Formula, Space group, System, Theory, Remark, Total bismuth spin population [electrons], Total nitrogen spin population [electrons], Total silicon spin population [electrons]
beta-Si3N4, "P63/m, No. 176", "Bi incorporated on the Si sublattice, spin-1/2 center with charge 0, near-Cs symmetry", DD-PBE0 on HSE06 geometries, this charge is never the stable one, 0.21, 0.75, 0.04